Relaxed structures from a DFT study of these cases:
- Ti on Ga's site with added H near the interface of amorphous HfO2 on amorphous InGaZnO4
- Ti on Ga's site near the interface of amorphous HfO2 on amorphous InGaZnO4

They can include metastable forms and reference structures, such as a clean host or a free molecule. Learned potentials proposed many of the starting structures, and made any amorphous part.

A periodic cell (Ga19HHf40In20O160TiZn20, charge +1, net moment 1 μB), relaxed in r2SCAN:
261
Lattice="11 0 0 0 11 0 0 0 26.3517" pbc="T T T"
O 7.813 1.037 0.052
O 6.004 8.388 0.107
In 1.692 9.309 0.222
O 5.141 0.076 0.447
O 4.339 5.701 0.428
Ga 0.83 4.338 0.721
O 3.401 8.259 0.666
In 9.468 2.178 0.878
O 10.33 5.587 0.881
Zn 5.2 2.014 0.992
O 0.2 7.949 1.112
O 7.583 9.771 1.534
Zn 6.96 7.523 1.603
O 7.152 5.444 1.703
In 4.813 9.559 1.813
O 0.72 10.291 1.835
In 1.852 1.042 1.893
In 9.668 9.575 1.852
O 0.73 2.845 1.983
O 1.812 5.363 1.988
Zn 7.233 0.59 2.068
O 3.629 2.151 2.186
In 3.618 6.592 2.206
O 6.599 2.422 2.333
Ga 8.966 5.521 2.253
O 8.777 7.472 2.288
Ga 0.639 6.777 2.478
O 9.235 0.853 2.618
O 9.204 3.669 2.649
O 5.335 7.748 2.786
O 3.181 10.44 2.82
Zn 2.922 3.77 2.896
Zn 6.168 4.205 2.89
O 1.977 7.821 3.147
O 5.823 10.857 3.404
O 4.486 4.88 3.453
O 10.443 5.942 3.643
Ga 1.602 9.611 3.574
Zn 4.204 0.935 3.697
Zn 8.124 2.447 3.814
In 0.093 3.857 3.788
O 10.329 9.303 3.918
O 1.228 0.604 4.081
O 7.68 5.998 4.508
In 9.124 7.622 4.514
In 10.193 0.393 4.569
O 1.985 3.99 4.598
In 5.792 7.177 4.743
Ga 6.83 10.384 4.837
O 6.778 3.285 5.005
O 3.679 6.802 4.982
O 7.287 8.658 5.001
O 8.166 0.695 5.192
O 10.227 2.614 5.191
O 3.746 1.723 5.388
In 3.669 4.773 5.547
O 2.054 9.416 5.454
Ga 7.295 4.818 5.87
Zn 5.44 2.187 6.025
In 2.024 0.629 6.072
Ga 3.006 7.998 6.148
O 6.003 0.104 6.348
O 5.667 5.599 6.316
O 9.938 7.546 6.473
O 10.962 10.764 6.485
O 4.763 8.475 6.742
Zn 0.412 8.819 6.731
Ga 10.685 3.046 6.922
Ga 7.779 1.027 7.035
O 0.13 4.763 7.367
O 8.373 4.917 7.373
Ga 4.891 10.156 7.45
Ga 9.826 6.088 7.539
O 1.857 7.43 7.459
O 1.039 1.918 7.635
O 3.331 4.418 7.588
O 6.499 2.29 7.665
Zn 5.584 6.954 7.711
O 3.166 10.751 7.703
O 9.222 2.192 7.756
Zn 1.794 5.567 8.046
O 8.464 10.65 8.063
In 10.429 0.414 8.426
O 7.194 7.272 8.721
O 0.643 9.554 8.83
In 7.837 3.492 8.906
O 5.707 10.447 9.086
Zn 2.112 2.23 9.166
O 4.531 6.432 9.239
In 7.712 9.158 9.202
Ga 2.407 10.001 9.226
Zn 5.558 1.45 9.302
Ga 4.247 4.503 9.257
O 10.324 6.631 9.297
O 4.014 2.618 9.603
O 6.125 4.485 9.995
Ga 10.996 8.272 10.012
O 3.671 8.904 10.024
O 2.433 5.315 10.071
O 7.147 1.969 10.28
O 2.318 0.416 10.354
O 10.154 0.954 10.4
Ga 3.153 7.071 10.451
O 9.04 3.943 10.595
In 6.354 6.576 10.578
O 9.387 9.002 10.562
Ga 9.688 5.659 10.752
O 1.461 2.685 10.974
Ti 5.052 9.861 10.953
O 1.468 7.849 11.062
O 6.561 8.851 11.06
In 8.336 0.625 11.293
Zn 0.716 0.607 11.506
O 5.17 0.557 11.483
In 3.488 1.837 11.628
Ga 1.768 4.367 11.624
O 8.245 6.44 11.575
Zn 6.803 3.349 11.692
O 4.502 6.807 11.839
O 0.061 5.183 11.887
O 3.592 3.942 12.123
In 9.905 3.203 12.438
In 8.791 8.425 12.523
O 0.446 9.957 12.571
H 4.252 8.362 12.693
O 4.409 9.331 12.804
O 8.008 2.136 12.862
Ga 4.48 5.311 12.895
Ga 1.154 8.319 12.976
O 8.31 10.486 13.003
O 6.214 4.561 13.1
O 10.919 1.566 13.174
O 2.868 0.985 13.441
O 10.519 7.466 13.366
O 2.102 6.744 13.54
O 1.305 3.934 13.554
Zn 7.797 5.809 13.644
O 7.365 7.655 13.746
Zn 10.405 10.743 13.923
O 9.427 4.608 13.952
Zn 6.082 8.941 14.034
Hf 0.296 5.679 14.132
Zn 3.323 10.301 14.35
Hf 1.52 2.128 14.434
Hf 7.622 0.959 14.606
O 4.29 5.513 14.731
O 1.934 8.922 14.827
O 5.814 2.184 15.096
Hf 5.721 4.21 15.327
O 4.694 8.258 15.308
O 6.508 10.417 15.281
O 9.238 0.008 15.398
Hf 3.033 7.112 15.377
O 0.884 0.363 15.622
O 7.331 5.258 15.619
O 8.559 2.403 15.753
O 2.928 2.736 15.821
O 0.214 2.889 15.845
O 1.66 5.586 15.886
O 10.22 6.034 15.86
O 4.021 10.741 16.141
Hf 9.144 4.334 16.167
Hf 4.504 1.558 16.59
Hf 10.191 1.29 16.67
Hf 5.659 9.21 16.849
Hf 1.088 9.657 16.784
O 7.33 8.097 16.997
O 5.315 4.119 17.233
O 2.235 7.829 17.169
O 10.63 8.224 17.158
Hf 1.735 3.443 17.412
Hf 0.515 6.403 17.463
O 10.789 4.325 17.644
O 4.902 7.45 17.827
O 10.405 10.594 17.847
O 8.221 4.702 17.922
O 5.806 1.436 18.054
Hf 6.676 6.203 18.101
Hf 8.895 8.784 18.165
O 2.243 10.273 18.229
O 9.265 1.997 18.335
O 3.398 2.386 18.301
O 0.962 1.887 18.364
O 2.016 5.19 18.574
O 7.846 10.444 18.59
O 5.043 9.881 18.698
Hf 3.424 8.497 19.033
Hf 5.174 3.27 19.185
O 7.999 7.21 19.222
Hf 9.708 3.819 19.309
O 10.479 6.125 19.317
Hf 2.459 0.849 19.633
O 5.706 5.335 19.597
Hf 9.533 0.442 19.664
O 1.538 7.801 19.706
Hf 6.205 0.246 19.829
O 9.86 8.948 19.987
O 6.776 2.539 20.186
O 4.468 1.291 20.365
Hf 1.279 5.785 20.396
O 8.506 4.807 20.52
O 0.418 0.211 20.551
O 2.86 9.963 20.592
O 0.344 4.017 20.665
O 4.157 7.615 20.671
O 9.579 2.238 20.796
O 4.098 3.856 20.793
Hf 9.167 6.696 20.924
O 8.011 0.188 20.974
Hf 0.673 9.157 21.068
O 2.177 2.021 21.314
O 5.902 9.923 21.502
Hf 4.579 5.738 21.597
Hf 7.481 3.547 21.777
O 0.062 7.015 21.765
Hf 0.296 2.244 21.872
O 7.834 7.829 21.878
O 2.458 5.936 21.993
O 6.426 5.219 22.245
Hf 4.037 2.343 22.308
Hf 4.075 9.229 22.263
Hf 7.818 9.777 22.431
O 1.99 8.693 22.595
O 10.024 9.563 22.557
O 3.93 0.229 22.826
O 6.07 2.431 22.87
O 8.864 5.595 22.854
O 5.007 7.388 23.093
O 4.068 4.301 23.205
O 8.619 2.888 23.318
O 0.544 0.815 23.431
O 0.327 3.405 23.506
Hf 1.451 6.968 23.473
Hf 7.176 6.708 23.56
O 8.456 0.079 24.031
O 7.192 8.734 24.134
O 3.188 2.124 24.273
Hf 9.612 4.419 24.384
Hf 10.342 10.415 24.384
O 6.06 0.287 24.537
O 3.885 9.268 24.502
Hf 7.202 2.005 24.612
O 0.015 6.02 24.599
O 2.882 6.346 24.709
Hf 4.061 0.246 24.856
O 5.825 5.815 24.87
O 0.55 8.617 24.883
Hf 1.138 2.064 24.989
Hf 3.947 4.344 25.174
O 8.426 6.318 25.262
Hf 4.522 7.416 25.316
O 5.504 3.028 25.699
O 8.178 3.593 25.677
Hf 7.211 10.017 25.791
O 10.733 0.805 25.905
O 10.696 3.34 25.92
Hf 10.093 7.266 25.89
O 9.249 9.239 25.916
O 2.205 3.687 25.998
O 2.325 0.39 26.096
Zn 6.823 4.879 26.251

A periodic cell (Ga19HHf40In20O160TiZn20, charge +2), relaxed in HSE06:
261
Lattice="11 0 0 0 11 0 0 0 26.3517" pbc="T T T"
O 7.817 1.044 0.065
O 6.004 8.407 0.114
In 1.681 9.317 0.235
O 4.335 5.717 0.425
O 5.144 0.081 0.468
Ga 0.842 4.333 0.727
O 3.391 8.277 0.661
In 9.472 2.162 0.869
O 10.359 5.604 0.882
Zn 5.194 2.014 0.996
O 0.173 7.968 1.124
O 7.629 9.767 1.524
Zn 6.956 7.51 1.589
O 7.163 5.436 1.68
In 4.809 9.555 1.804
In 1.86 1.036 1.899
In 9.678 9.538 1.86
O 0.719 10.293 1.857
O 0.777 2.856 2.009
O 1.819 5.373 1.986
Zn 7.234 0.579 2.065
O 3.625 2.144 2.204
Ga 8.977 5.512 2.229
In 3.604 6.605 2.178
O 8.762 7.447 2.313
O 6.572 2.414 2.37
Ga 0.629 6.772 2.468
O 9.223 3.674 2.629
O 9.216 0.9 2.651
Zn 6.145 4.218 2.835
O 5.321 7.739 2.771
O 3.189 10.436 2.818
Zn 2.914 3.774 2.893
O 1.968 7.819 3.133
O 5.841 10.829 3.408
O 4.485 4.889 3.463
O 10.448 5.929 3.639
Ga 1.627 9.61 3.565
Zn 4.225 0.925 3.691
Zn 8.126 2.454 3.79
In 0.093 3.856 3.787
O 10.269 9.295 3.925
O 1.22 0.579 4.096
O 7.665 5.965 4.522
In 9.095 7.596 4.51
In 10.187 0.376 4.562
O 1.984 3.999 4.604
In 5.788 7.129 4.702
Ga 6.834 10.346 4.845
O 3.688 6.821 4.985
O 7.252 8.611 5.009
O 6.818 3.229 5.065
O 8.181 0.623 5.233
O 10.241 2.61 5.186
O 3.757 1.667 5.406
O 2.045 9.405 5.446
In 3.64 4.811 5.535
Ga 7.278 4.793 5.882
Zn 5.457 2.141 6.032
In 2.021 0.605 6.066
Ga 3.003 8.004 6.15
O 5.652 5.584 6.3
O 6.007 0.069 6.354
O 9.917 7.501 6.461
O 10.954 10.739 6.482
Zn 0.393 8.786 6.698
O 4.732 8.472 6.775
Ga 10.677 3.018 6.919
Ga 7.77 0.985 7.048
O 0.104 4.731 7.394
O 8.35 4.892 7.392
O 1.831 7.405 7.421
Ga 9.806 6.059 7.541
Ga 4.875 10.151 7.455
O 1.03 1.891 7.62
O 3.332 4.438 7.568
O 6.499 2.238 7.697
Zn 5.561 6.941 7.695
O 3.147 10.732 7.701
O 9.218 2.162 7.754
Zn 1.777 5.555 8.039
O 8.448 10.633 8.114
In 10.421 0.379 8.402
O 7.165 7.27 8.71
O 0.629 9.529 8.824
In 7.835 3.449 8.906
O 5.701 10.424 9.079
Zn 2.102 2.215 9.154
Ga 4.24 4.503 9.242
O 4.521 6.423 9.24
In 7.691 9.132 9.203
Ga 2.382 9.997 9.225
O 10.28 6.618 9.299
Zn 5.554 1.438 9.353
O 4.001 2.633 9.595
O 6.127 4.481 9.962
Ga 10.973 8.255 9.999
O 3.647 8.909 10.03
O 2.42 5.326 10.066
O 2.282 0.426 10.325
O 7.163 1.95 10.301
O 10.159 0.908 10.362
Ga 3.146 7.068 10.453
O 9.366 8.983 10.547
O 8.984 3.939 10.632
In 6.339 6.568 10.557
Ga 9.639 5.656 10.758
Ti 5.035 9.852 10.933
O 1.458 2.7 10.955
O 1.448 7.849 11.042
O 6.537 8.848 11.016
In 8.401 0.701 11.335
O 5.097 0.556 11.409
Zn 0.705 0.609 11.503
In 3.451 1.854 11.613
Ga 1.746 4.378 11.611
O 8.207 6.459 11.559
Zn 6.873 3.404 11.681
O 4.5 6.8 11.821
O 0.028 5.18 11.869
O 3.558 3.948 12.135
In 9.928 3.256 12.5
In 8.787 8.466 12.517
O 0.403 9.948 12.554
H 4.283 8.377 12.692
O 4.439 9.342 12.79
O 8.053 2.183 12.872
Ga 4.468 5.313 12.886
O 8.179 10.502 12.948
Ga 1.137 8.323 12.955
O 10.931 1.585 13.149
O 6.205 4.584 13.088
O 10.5 7.48 13.343
O 2.847 0.996 13.417
O 1.258 3.954 13.544
O 2.086 6.766 13.521
Zn 7.769 5.849 13.675
O 7.389 7.696 13.745
O 9.41 4.653 13.967
Zn 6.103 8.976 14.048
Zn 10.549 10.771 14.007
Hf 0.282 5.716 14.141
Hf 1.533 2.159 14.433
Zn 3.341 10.328 14.365
Hf 7.628 0.965 14.597
O 4.281 5.532 14.715
O 1.933 8.942 14.81
O 5.822 2.187 15.065
Hf 5.7 4.208 15.312
O 4.696 8.287 15.307
O 6.533 10.434 15.309
O 9.25 0.032 15.358
Hf 3.032 7.144 15.36
O 0.883 0.36 15.597
O 7.298 5.263 15.642
O 8.569 2.417 15.752
O 2.921 2.737 15.822
O 0.231 2.879 15.849
O 1.645 5.636 15.856
O 10.209 6.047 15.87
O 4.043 10.779 16.142
Hf 9.123 4.355 16.177
Hf 4.533 1.599 16.608
Hf 10.183 1.304 16.672
Hf 1.1 9.659 16.797
Hf 5.661 9.231 16.861
O 7.34 8.117 17.02
O 5.243 3.981 17.181
O 2.247 7.842 17.159
O 10.649 8.23 17.167
Hf 1.731 3.425 17.426
Hf 0.521 6.402 17.46
O 10.783 4.325 17.634
O 4.922 7.47 17.83
O 10.408 10.6 17.82
O 8.22 4.724 17.927
O 5.816 1.428 18.077
Hf 6.718 6.248 18.122
Hf 8.915 8.806 18.17
O 2.251 10.272 18.238
O 9.267 1.992 18.337
O 3.39 2.367 18.313
O 0.954 1.885 18.372
O 2.003 5.189 18.561
O 7.861 10.455 18.599
O 5.049 9.888 18.708
Hf 3.441 8.499 19.042
Hf 5.18 3.258 19.193
O 8.029 7.236 19.246
Hf 9.724 3.803 19.312
O 10.486 6.128 19.323
O 5.711 5.313 19.546
Hf 2.472 0.844 19.646
Hf 9.554 0.427 19.674
O 1.551 7.8 19.705
Hf 6.221 0.25 19.841
O 9.887 9.034 19.974
O 6.777 2.537 20.207
O 4.477 1.294 20.377
Hf 1.28 5.79 20.39
O 8.517 4.788 20.517
O 0.451 0.22 20.563
O 2.873 9.957 20.597
O 0.349 4.019 20.667
O 4.165 7.607 20.677
O 9.613 2.223 20.787
O 4.119 3.859 20.804
Hf 9.177 6.663 20.941
O 8.026 0.187 20.98
Hf 0.691 9.163 21.068
O 2.194 2.03 21.321
O 5.921 9.92 21.51
Hf 4.571 5.737 21.611
Hf 7.473 3.561 21.788
O 0.069 7.022 21.757
Hf 0.314 2.238 21.874
O 7.87 7.825 21.893
O 2.454 5.932 21.991
O 6.426 5.24 22.233
Hf 4.046 2.342 22.315
Hf 4.092 9.232 22.266
Hf 7.835 9.775 22.432
O 2.002 8.69 22.596
O 10.04 9.57 22.567
O 3.947 0.231 22.837
O 6.077 2.447 22.893
O 8.857 5.574 22.852
O 5.012 7.391 23.097
O 4.069 4.303 23.21
O 8.62 2.888 23.313
O 0.551 0.82 23.443
O 0.328 3.394 23.519
Hf 1.465 6.97 23.467
Hf 7.179 6.715 23.56
O 8.458 0.075 24.042
O 7.193 8.737 24.134
O 3.195 2.119 24.286
Hf 9.627 4.409 24.377
Hf 10.35 10.416 24.387
O 3.899 9.271 24.497
O 6.064 0.298 24.562
Hf 7.211 2.005 24.612
O 0.023 6.022 24.583
O 2.893 6.353 24.706
Hf 4.067 0.244 24.862
O 5.83 5.83 24.873
O 0.566 8.622 24.897
Hf 1.147 2.067 24.995
Hf 3.948 4.358 25.175
O 8.444 6.321 25.251
Hf 4.526 7.428 25.312
O 5.509 3.057 25.723
O 8.195 3.584 25.666
Hf 7.231 10.019 25.788
O 10.741 0.807 25.915
O 10.702 3.336 25.942
Hf 10.107 7.267 25.872
O 9.261 9.231 25.899
O 2.209 3.692 25.998
O 2.328 0.381 26.113
Zn 6.83 4.859 26.227

A periodic cell (Ga19HHf40In20O160TiZn20, charge +2), relaxed in HSE06:
261
Lattice="11 0 0 0 11 0 0 0 26.3517" pbc="T T T"
O 7.856 1.072 0.077
O 6.011 8.437 0.132
In 1.683 9.356 0.242
O 4.333 5.732 0.413
O 5.155 0.116 0.489
Ga 0.85 4.339 0.73
O 3.391 8.306 0.654
In 9.521 2.148 0.883
O 10.381 5.621 0.857
Zn 5.192 2.044 1.008
O 0.171 7.976 1.148
O 7.643 9.796 1.537
Zn 6.918 7.482 1.589
O 7.153 5.432 1.663
In 4.826 9.576 1.811
In 1.87 1.061 1.905
In 9.674 9.499 1.881
O 0.718 10.304 1.885
O 0.743 2.848 1.996
O 1.811 5.364 2.032
Zn 7.238 0.598 2.101
In 3.585 6.628 2.128
O 3.62 2.194 2.243
Ga 8.982 5.518 2.168
O 8.717 7.428 2.341
O 6.553 2.427 2.395
Ga 0.628 6.79 2.506
O 9.227 3.698 2.582
O 9.198 0.951 2.707
O 5.278 7.742 2.786
O 3.2 10.479 2.811
Zn 6.149 4.233 2.861
Zn 2.966 3.829 2.967
O 1.986 7.829 3.152
O 5.836 10.832 3.448
O 4.521 4.961 3.534
O 10.431 5.932 3.643
Ga 1.67 9.635 3.563
Zn 4.236 0.96 3.709
Zn 8.163 2.493 3.782
In 0.087 3.864 3.766
O 10.186 9.266 3.951
O 1.194 0.586 4.114
In 9 7.562 4.532
In 10.159 0.339 4.579
O 7.568 5.909 4.587
O 1.97 3.975 4.655
In 5.687 6.995 4.693
Ga 6.767 10.272 4.903
O 7.128 8.522 5.037
O 6.846 3.17 5.084
O 3.622 6.755 5.14
O 10.161 2.652 5.152
O 8.162 0.498 5.289
O 3.754 1.689 5.448
O 2.082 9.448 5.431
In 3.565 4.746 5.695
Zn 5.497 2.071 6.027
Ga 7.217 4.728 5.952
In 2.006 0.58 6.078
Ga 2.95 8.034 6.202
O 5.95 0.003 6.428
O 5.55 5.435 6.417
O 9.831 7.489 6.483
O 10.922 10.72 6.519
Zn 0.286 8.792 6.741
Ga 10.646 3.058 6.871
O 4.645 8.437 6.922
Ga 7.802 0.926 7.063
O 0.061 4.756 7.45
O 8.317 4.874 7.437
O 1.716 7.491 7.434
O 1.013 1.921 7.513
Ga 9.742 6.074 7.598
Ga 4.791 10.132 7.556
O 9.253 2.137 7.746
O 6.575 2.22 7.677
O 3.163 4.37 7.801
Zn 5.443 6.863 7.77
O 3.058 10.723 7.793
Zn 1.688 5.701 8.169
O 8.434 10.636 8.219
In 10.428 0.433 8.452
Zn 2.242 2.781 8.674
O 7.08 7.283 8.725
In 7.913 3.384 8.939
O 0.517 9.574 8.914
O 5.613 10.444 9.189
Zn 5.694 1.394 9.274
In 7.561 9.152 9.261
Ga 2.302 9.927 9.294
O 4.109 2.478 9.433
O 4.504 6.252 9.387
O 10.182 6.687 9.371
Ga 4.384 4.372 9.504
O 3.644 8.78 9.93
O 6.253 4.392 10.009
O 2.073 5.659 10.117
Ga 10.827 8.337 10.12
O 7.243 1.846 10.327
O 10.158 0.933 10.447
O 1.552 2.798 10.55
O 9.038 3.909 10.619
In 6.371 6.508 10.57
Ga 3.112 7.101 10.592
O 2.356 0.084 10.685
O 9.188 9.048 10.675
Ga 9.628 5.64 10.813
Ti 4.864 9.741 11.045
O 1.37 8.074 11.119
O 6.374 8.774 11.06
In 3.305 1.838 11.333
In 8.408 0.545 11.417
Ga 1.709 4.399 11.441
Zn 0.657 0.411 11.539
O 3.719 4.081 11.519
O 5.165 0.644 11.566
O 8.187 6.412 11.62
Zn 6.893 3.267 11.724
O 10.994 5.067 11.912
O 4.569 6.806 11.922
H 5.073 0.616 12.527
In 9.925 3.147 12.454
O 0.03 9.879 12.639
In 8.75 8.521 12.735
O 4.29 9.492 12.713
Ga 4.466 5.178 12.784
O 8.125 2.115 12.904
Ga 1.026 8.343 12.997
O 0.194 1.649 13.104
O 6.16 4.459 13.069
O 8.01 10.498 13.113
O 3.097 1.123 13.318
O 10.436 7.371 13.341
O 1.648 3.995 13.364
Zn 5.515 8.129 13.445
O 2.008 6.749 13.456
Zn 7.756 5.756 13.604
O 7.264 7.617 13.774
O 9.473 4.565 13.944
Hf 0.303 5.632 14.081
Zn 10.711 10.926 14.143
Zn 3.317 10.318 14.249
Hf 1.826 2.27 14.366
O 4.2 5.484 14.58
Hf 7.728 0.974 14.748
O 1.878 8.934 14.7
O 5.951 2.28 15.116
O 4.689 8.176 15.21
Hf 2.965 7.122 15.253
Hf 5.573 4.223 15.39
O 9.356 0.065 15.455
O 7.267 5.194 15.506
O 1.036 0.376 15.582
O 8.796 2.46 15.758
O 3.29 2.79 15.759
O 0.563 2.892 15.784
O 1.683 5.568 15.816
O 10.244 6.05 15.815
O 6.44 10.868 15.829
Hf 9.065 4.432 16.149
O 3.879 10.641 16.066
Hf 4.765 1.325 16.539
Hf 10.397 1.408 16.726
Hf 5.69 9.152 16.727
Hf 1.16 9.676 16.793
O 7.368 8.111 16.978
O 2.253 7.834 17.069
O 10.679 8.236 17.153
O 5.401 4.367 17.332
Hf 1.905 3.451 17.356
Hf 0.537 6.386 17.404
O 10.803 4.271 17.557
O 4.934 7.469 17.849
O 10.526 10.643 17.82
O 8.217 4.766 17.913
O 5.94 1.544 18.099
O 3.507 2.343 18.239
Hf 6.638 6.217 18.172
Hf 8.938 8.787 18.155
O 1.061 1.91 18.279
O 9.347 1.992 18.345
O 2.297 10.257 18.261
O 2.046 5.193 18.509
O 5.117 9.954 18.563
O 7.955 10.457 18.628
Hf 3.505 8.536 19.029
Hf 5.228 3.283 19.186
O 8.049 7.25 19.229
Hf 9.781 3.827 19.283
O 10.54 6.118 19.269
Hf 2.555 0.863 19.616
Hf 9.606 0.432 19.664
O 5.744 5.392 19.707
O 1.626 7.815 19.678
Hf 6.292 0.269 19.8
O 9.943 8.984 19.962
O 6.821 2.597 20.227
Hf 1.332 5.803 20.349
O 4.54 1.307 20.353
O 0.507 0.222 20.538
O 8.577 4.818 20.496
O 0.414 4.027 20.63
O 2.961 9.989 20.585
O 4.22 7.657 20.674
O 9.68 2.239 20.769
O 4.141 3.863 20.79
Hf 9.213 6.707 20.896
O 8.07 0.217 20.982
Hf 0.743 9.172 21.032
O 2.247 2.025 21.299
O 5.965 9.937 21.472
Hf 4.625 5.759 21.602
O 0.117 7.028 21.715
Hf 7.537 3.613 21.796
Hf 0.367 2.256 21.858
O 7.918 7.843 21.9
O 2.499 5.951 21.956
Hf 4.101 2.36 22.305
O 6.461 5.253 22.282
Hf 4.143 9.259 22.253
Hf 7.867 9.797 22.424
O 2.038 8.711 22.574
O 10.068 9.592 22.556
O 4.006 0.262 22.837
O 8.887 5.57 22.834
O 6.132 2.474 22.904
O 5.046 7.42 23.093
O 4.101 4.313 23.199
O 8.695 2.882 23.291
O 0.584 0.837 23.438
Hf 1.505 6.981 23.426
O 0.383 3.415 23.505
Hf 7.223 6.736 23.567
O 8.486 0.105 24.043
O 7.213 8.771 24.135
O 3.224 2.143 24.286
Hf 9.663 4.428 24.357
Hf 10.382 10.434 24.374
O 3.93 9.301 24.492
O 6.095 0.323 24.586
Hf 7.28 2.009 24.589
O 0.066 6.046 24.556
O 2.924 6.373 24.682
Hf 4.1 0.269 24.867
O 5.862 5.877 24.888
O 0.599 8.653 24.896
Hf 1.173 2.087 24.986
Hf 3.953 4.372 25.16
O 8.494 6.367 25.231
Hf 4.549 7.456 25.292
O 8.2 3.624 25.612
O 5.514 3.099 25.748
Hf 10.152 7.288 25.847
Hf 7.263 10.04 25.799
O 10.78 0.813 25.915
O 10.714 3.343 25.93
O 9.288 9.249 25.903
O 2.221 3.713 26.003
O 2.357 0.408 26.129
Zn 6.789 4.811 26.226
